- ZnInGaO4 (R3m), Ge on Ga's site, in the growth that favours it most, with chemical potentials relative to the elements of 0 eV for Ge and -1.11 eV for Ga: r²SCAN with HSE06 band edges (remark: not checked against measurements) formation energy with Fermi level at valence band top (charge +1) -2.52 eV, formation energy with Fermi level in mid gap -1.01 eV
- amorphous Al2O3 with 7.2 F per nm², Si atom (bonded to 4 F, and to O of the surface) of intact adsorbed SiF4, coverage 0.90 per nm²: HSE06 ΔSCF on r²SCAN+rVV10 geometries (remark: not checked against measurements; one small patch, and a learned potential made the glass; the surface is metastable, as it has a lower form; at best metastable, as a reacted form is lower; a bond of the surface opens) core-level Si 2p3/2 binding-energy shift (relative to Si bonded to 4 F in gaseous SiF4) -0.74 eV
- low quartz (SiO2), Si-site Ga paired with O-site N (Ga(Si)–N(O)), charge -1, spin 1/2, about C1 symmetry, nucleus: O with 2 Si at 1.61 to 1.63 Å, 2.68 Å from the atom with the most spin: HSE06 hybrid DFT net p spin on the atom (in its PAW sphere) 0.028 electrons
- 2-atom Rh nanocluster on the Si(100)-(2×1) surface whose dimer atoms are each terminated by one H, lowest form found, including any reaction with the surface: r²SCAN+rVV10 (remark: this method missed its lab check; an atom lies within the surface; it reacts with the surface, and a lower structure may well be missing) binding energy per atom against isolated adatoms (positive if bound) 0.33 eV, energy per atom relative to the bulk metal 0.69 eV, binding energy per atom against free atoms (positive if bound) 5.10 eV
- amorphous HfO2 with 6.7 OH per nm², surface Hf atom (bonded to 6 O, and to F of the adsorbate; 3.8 Å below the adsorbate-free surface's top heavy atom) beside intact adsorbed HfF4, coverage 0.84 per nm²: r²SCAN ΔSCF on r²SCAN+rVV10 geometries (remark: its lab check passed, but had no case like this; one small patch, and a learned potential made the glass; less sure for a transition metal in a compound) core-level Hf 4f7/2 binding-energy shift (relative to the substrate's own line) -0.05 eV, initial-state part of the Hf 4f7/2 shift (relative to the substrate's own line) -0.16 eV, final-state (screening) part of the Hf 4f7/2 shift (relative to the substrate's own line) 0.11 eV
- surface step H2O* + F* → HF* + OH* on the (111) face of molybdenum: harmonic transition-state theory on RPBE//rev-vdW-DF2 (remark: a lower minimum lies just before the saddle) log10 of the forward rate constant in s⁻¹ (200 °C, per site at unit coverages) 4.7, log10 of the forward rate constant in s⁻¹ (300 °C, per site at unit coverages) 6.0, log10 of the forward rate constant in s⁻¹ (400 °C, per site at unit coverages) 6.9
- one W atom on free-standing graphene with a four-atom hole (one C and its three neighbours): r²SCAN+rVV10 (remark: this method missed its lab check) binding energy (at its deepest site, against the free atom, positive if bound) 6.61 eV, energy relative to bulk W (at its deepest site) 1.75 eV, energy relative to an adatom on the pristine sheet (at its deepest site) -6.02 eV
- C at the symmetric [1-210] tilt grain boundary with (10-13) boundary plane in hcp Ru, one solute atom per 0.67 nm²: RPBE (remark: the same calculation in r2SCAN missed its lab check) segregation energy from an interstitial site in bulk Ru (negative if bound) (most stable site) -1.19 eV
- atomic N adsorbed on fluorinated β-Ga2O3(010), with 2.9 terminal F and 8.7 bridging F per nm², coverage 0.73 per nm²: r²SCAN+rVV10 (remark: not checked against measurements; the surface is metastable, as it has a lower form; a bond of the surface opens) adsorption energy (negative if bound) -1.18 eV, adsorption energy (against half a free N2 molecule) 3.61 eV
- gas-phase dissociation AlCl2(dmp) → AlCl2 + dmp, dmp: 3-dimethylaminopropyl: B2GP-PLYP-D3(BJ)//ωB97X-D3(BJ) (remark: not checked against measurements) bond dissociation energy at 0 K 4.76 eV
- gaseous InH2(NH3), name: amminedihydridoindium: binary-encounter-Bethe (BEB) theory on Hartree-Fock orbitals with an ωB97M-V threshold (remark: not checked against measurements) peak total electron-impact ionization cross section 8.52 Å², electron energy at the peak of the ionization cross section 68 eV
- the gas-phase reaction MoO2(acac)2 → MoO2(CH3C(O)CHC(CH2)O) + Hacac, Hacac: acetylacetone (enol), acac: acetylacetonate: r²SCAN+rVV10//PBE0-D3(BJ) (remark: the same calculation in ωB97M-V missed its lab check on main-group barriers; the saddle lies below the separated products) activation enthalpy at 298 K (one step) 156.3 kJ/mol